Simulation summary

According to HSE, Zr incorporated on the Al sublattice in Al7BN8 (space group Cm, no. 8) (ordered alloy, Wyckoff position 4b, coordinated by 4 N at an average distance of 1.90 Å) has a nearest-neighbor Zr-N distance (charge state -3) of 2.07 Å and a Δr(Zr) from the lattice site, q = -3 of 0.17 Å.